| crystal | system | method | remark | initial-state ΔBE(Ga 1s) vs. the Ga mean in the defect-free film [eV] | Ga 1s binding energy shift in the initial-state approximation, relative to the same atom without the defect [eV] |
|---|---|---|---|---|---|
| amorphous InGaZnO_x (In/Ga/Zn molar ratio 1/2/1) | Ga atom (bonded to 4 O; 3.54 Å from the defect) at an O vacancy (charge 0; the missing O was bonded to 1 In and 2 Ga; nearest metals In at 1.6 Å, Ga at 1.7 Å, Ga at 2.1 Å, Ga at 3.5 Å and Ga at 3.7 Å) | DFT (r2SCAN) | not checked against measurements; a learned potential made the glass; with the core hole its sign may differ | -0.38 | -0.25 |
| a-InGaZnO<sub>4</sub> (low density, 5.53 g/cc) | Ga atom (bonded to 4 O and 1 H; to 4 O without the defect; 1.80 Å from the defect) at interstitial H (charge -1; as H on metal; nearest metals Zn at 1.7 Å, Ga at 1.8 Å, Zn at 2.2 Å, Ga at 2.9 Å and Ga at 3.1 Å) | DFT (r2SCAN) | not checked against measurements; a learned potential made the glass; usually not the lowest form at this charge; without the cell's charged background, about 0.2 eV higher per unit of positive charge; with the core hole its sign may differ | -0.08 | -0.03 |
| amorphous InGaZnO_x (In/Ga/Zn molar ratio 1/1/4) | Ga atom (neighbours O at 1.85, 1.86 and 1.88 Å; H at 1.60 Å; nearest metal In at 2.97 Å; 1.6 Å from the defect) at an O vacancy holding one H (charge -1; as H on metal; the missing O was bonded to 1 In, 1 Ga and 1 Zn; nearest metals Ga at 2.0 Å, In at 2.1 Å, Zn at 2.4 Å, In at 3.2 Å and Zn at 3.5 Å) | DFT (r2SCAN) | not checked against measurements; a learned potential made the glass; it may ionize in a larger cell; metals trap two of the electrons, and in HSE06 such forms are almost never as stable as charge +1; without the cell's charged background, about 0.2 eV higher per unit of positive charge; with the core hole its sign may differ | -0.01 | 0.05 |
| amorphous InGaZnO_x (In/Ga/Zn molar ratio 5/1/3) | Ga atom (bonded to 5 O; 2.50 Å from the defect) at an O vacancy (charge +2; the missing O was bonded to 3 In and 1 Ga; nearest metals In at 2.3 Å, In at 2.3 Å, Ga at 2.5 Å, In at 2.6 Å and In at 3.4 Å) | DFT (r2SCAN) | not checked against measurements; a learned potential made the glass; without the cell's charged background, about 0.2 eV higher per unit of positive charge; with the core hole its sign may differ | 0.25 | 0.19 |
| amorphous InGaZnO_x (In/Ga/Zn molar ratio 1/4/1) | Ga atom (bonded to 6 O; to 5 O without the defect; 3.97 Å from the defect) at an O vacancy (charge +2; the missing O was bonded to 1 In and 2 Ga; nearest metals Ga at 2.4 Å, In at 2.5 Å, Ga at 2.9 Å, Ga at 2.9 Å and Ga at 3.3 Å) | DFT (r2SCAN) | not checked against measurements; a learned potential made the glass; without the cell's charged background, about 0.2 eV higher per unit of positive charge; with the core hole its sign may differ | 0.12 | 0.27 |
| amorphous In-Ga oxide (In:Ga = 1:5) | Ga atom (bonded to 5 O; to 4 O without the defect; 3.89 Å from the defect) at an O vacancy holding one H (charge -1; as H on metal; the missing O was bonded to 3 Ga; nearest metals Ga at 2.1 Å, Ga at 2.2 Å, Ga at 2.3 Å, Ga at 3.1 Å and Ga at 3.7 Å) | DFT (r2SCAN) | not checked against measurements; a learned potential made the glass; metals trap two of the electrons, and in HSE06 such forms are almost never as stable as charge +1; includes a lasting rearrangement of the glass; without the cell's charged background, about 0.2 eV higher per unit of positive charge; with the core hole its sign may differ | 0.20 | -0.16 |
| amorphous Ga2O3 | Ga atom (bonded to 5 O; 3.80 Å from the defect) at an O vacancy (charge +2; the missing O was bonded to 3 Ga; nearest metals Ga at 2.3 Å, Ga at 2.4 Å, Ga at 2.7 Å, Ga at 3.0 Å and Ga at 3.3 Å) | DFT (r2SCAN) | not checked against measurements; a learned potential made the glass; without the cell's charged background, about 0.2 eV higher per unit of positive charge; with the core hole its sign may differ | -0.15 | -0.03 |
| amorphous gallium zinc oxide with an atomic Ga:Zn ratio of 2:1 | Ga atom (neighbours O at 1.83, 1.84 and 1.88 Å; H at 1.56 Å; nearest metal Ga at 2.96 Å; 1.56 Å from the defect) at interstitial H (charge -1; as H on metal; nearest metals Ga at 1.6 Å, Ga at 2.1 Å, Ga at 2.9 Å, Zn at 3.1 Å and Zn at 3.2 Å) | DFT (r2SCAN) | not checked against measurements; a learned potential made the glass; usually not the lowest form at this charge; includes a lasting rearrangement of the glass; without the cell's charged background, about 0.2 eV higher per unit of positive charge; with the core hole its sign may differ | -0.26 | -0.31 |
| amorphous indium gallium oxide with an atomic In:Ga ratio of 1:2 | Ga atom (bonded to 5 O; to 6 O without the defect; 3.67 Å from the defect) at an O vacancy (charge +2; the missing O was bonded to 2 In and 1 Ga; nearest metals Ga at 2.1 Å, In at 2.4 Å, In at 2.7 Å, Ga at 3.0 Å and Ga at 3.4 Å) | DFT (r2SCAN) | not checked against measurements; a learned potential made the glass; without the cell's charged background, about 0.2 eV higher per unit of positive charge; with the core hole its sign may differ | 0.12 | 0.53 |
| amorphous InGaZnO_x (In/Ga/Zn molar ratio 1/3/2) | Ga atom (bonded to 5 O; 3.57 Å from the defect) at interstitial H (charge -1; as H on metal; nearest metals Zn at 1.6 Å, Ga at 2.2 Å, Zn at 2.7 Å, Ga at 2.9 Å and In at 3.0 Å) | DFT (r2SCAN) | not checked against measurements; a learned potential made the glass; usually not the lowest form at this charge; without the cell's charged background, about 0.2 eV higher per unit of positive charge; with the core hole its sign may differ | 0.10 | 0.11 |
| amorphous InGaZnO_x (In/Ga/Zn molar ratio 4/2/3) | Ga atom (bonded to 4 O; 3.61 Å from the defect) at an O vacancy holding two H (charge 0; as two H on metals; the missing O was bonded to 4 In; nearest metals In at 2.1 Å, In at 2.2 Å, In at 2.6 Å, In at 2.6 Å and In at 3.3 Å) | DFT (r2SCAN) | not checked against measurements; a learned potential made the glass; with the core hole its sign may differ | 0.04 | -0.01 |
| amorphous In-Ga oxide (In:Ga = 1:1) | Ga atom (neighbours O at 1.82, 1.85 and 1.86 Å; H at 1.60 Å; nearest metal Ga at 3.05 Å; 1.6 Å from the defect) at interstitial H (charge -1; as H on metal; nearest metals Ga at 1.6 Å, In at 1.9 Å, Ga at 2.7 Å, In at 2.9 Å and Ga at 3.0 Å) | DFT (r2SCAN) | not checked against measurements; a learned potential made the glass; usually not the lowest form at this charge; without the cell's charged background, about 0.2 eV higher per unit of positive charge; with the core hole its sign may differ | -0.02 | -0.26 |
| amorphous gallium zinc oxide with an atomic Ga:Zn ratio of 5:1 | Ga atom (bonded to 4 O; 3.52 Å from the defect) at an O vacancy holding one H (charge -1; as H on metal; the missing O was bonded to 3 Ga; nearest metals Ga at 1.3 Å, Ga at 2.0 Å, Ga at 2.4 Å, Ga at 3.0 Å and Ga at 3.5 Å) | DFT (r2SCAN) | not checked against measurements; a learned potential made the glass; metals trap two of the electrons, and in HSE06 such forms are almost never as stable as charge +1; without the cell's charged background, about 0.2 eV higher per unit of positive charge; with the core hole its sign may differ | -0.61 | -0.01 |
| amorphous InGaZnO_x (In/Ga/Zn molar ratio 5/1/6) | Ga atom (neighbours O at 1.83, 1.86 and 1.88 Å; H at 1.57 Å; nearest metal In at 3.05 Å; 1.57 Å from the defect) at an O vacancy holding one H (charge -1; as H on metal; the missing O was bonded to 1 In, 1 Ga and 1 Zn; nearest metals In at 1.7 Å, In at 2.0 Å, In at 2.3 Å, Zn at 2.3 Å and Zn at 3.7 Å) | DFT (r2SCAN) | not checked against measurements; a learned potential made the glass; the structure isn't a minimum in HSE06; metals trap two of the electrons, and in HSE06 such forms are almost never as stable as charge +1; without the cell's charged background, about 0.2 eV higher per unit of positive charge; with the core hole its sign may differ | 0.16 | 0.28 |
| amorphous In-Ga-Zn oxide (In:Ga:Zn = 2:3:1) | Ga atom (bonded to 4 O; to 5 O without the defect; 2.49 Å from the defect) at an O vacancy (charge 0; the missing O was bonded to 1 In and 2 Ga; nearest metals In at 1.4 Å, Ga at 2.0 Å, Ga at 2.5 Å, Zn at 3.5 Å and Ga at 3.5 Å) | DFT (r2SCAN) | not checked against measurements; a learned potential made the glass; with the core hole its sign may differ | -0.25 | 0.20 |
| amorphous InGaZnO_x (In/Ga/Zn molar ratio 4/1/1) | Ga atom (with a share of the trapped electrons; neighbours O at 1.91, 1.91 and 1.92 Å; nearest metal Zn at 2.44 Å; 2.84 Å from the defect) at interstitial H (charge -1; as a hydroxyl; nearest metals Zn at 2.3 Å, Ga at 2.5 Å, In at 2.5 Å, Zn at 2.7 Å and Ga at 2.8 Å) | DFT (r2SCAN) | not checked against measurements; a learned potential made the glass; it may ionize in a larger cell; metals trap two of the electrons, and in HSE06 such forms are almost never as stable as charge +1; without the cell's charged background, about 0.2 eV higher per unit of positive charge; with the core hole its sign may differ | -0.13 | -0.28 |